First-principles data

Within DD-RSH-CAM, ZnGaAsS (R3m) (under biaxial strain of +0.75% in the (0001) plane) is found to have a calculated electronic band gap of 2.03 eV.
Zn₃BiI₃ (Pm) was studied in HSE06, where its calculated electronic band gap equals 0.99 eV.